{"formula": "TlSmSe2", "sg": "R-3m", "xc": "SevenNet-l3i5 (machine-learned potential)", "ΔEf [eV/atom]": -1.39}
{"formula": "CaGeP2", "sg": "I-42d", "xc": "LDA", "remark": "doubtful: it includes the strain energy of another functional's geometry", "ΔEf [eV/atom]": -0.54}